First-principles data

Ga vacancy near the interface of Al2O3 on GaN(0001), 4.2 Å into the GaN from interface 2, the N face, (000-1), of GaN against Al2O3, at a site bonded to 4 N; TASK (remark: one site in one model; the defect moves or rebonds away from this site; includes a wider rearrangement of the stack; not converged with the cell's size; the same calculation in HSE06 missed its lab check); Fermi level position above the GaN VBM where the stable charge state changes between +3 and 0 0.33 eV
interstitial H near the interface of SiO2 on the polar faces of GaN, 4.8 Å into the GaN from interface 2, the N face, (000-1), of GaN against SiO2, bonded to 1 N at charge +1, bonded to 3 Ga at charge -1; TASK (remark: one site in one model; one charge is only metastable; the same calculation in HSE06 missed its lab check); Fermi level position above the GaN VBM where the stable charge state changes between +1 and 0 3.53 eV
three-Ga-backed N dangling-bond trap near Si3N4 on polar-face GaN, 1.0 Å into the GaN from interface 2, the N face, (000-1), of GaN against Si3N4; HSE06 (remark: one site in one model; a metastable level; the defect moves or rebonds away from this site; a nearby site is lower; a lower state of another sort isn't counted; this method failed its lab check on Si and SiC); Fermi level position above the GaN VBM where the stable charge state changes between +1 and 0 1.91 eV; (+1/0) charge transition level below the CBM of GaN 1.30 eV; defect level (+1/0) above EV of a-Si3N4 1.63 eV; trap depth below the conduction band of amorphous Si3N4, +1/0 transition 2.82 eV; Fermi level position above the GaN VBM where the stable charge state changes between 0 and -1 0.84 eV; (0/-1) charge transition level below the CBM of GaN 2.38 eV
an N dangling bond (backed by three Ga) near the interface of Al2SiO5 on GaN(0001), 1.2 Å into the GaN from interface 2, the N face, (000-1), of GaN against Al2SiO5; HSE06 (remark: one site in one model; this method failed its lab check on Si and SiC); Fermi level position above the GaN VBM where the stable charge state changes between +1 and 0 0.81 eV; Fermi level position above the GaN VBM where the stable charge state changes between 0 and -1 1.65 eV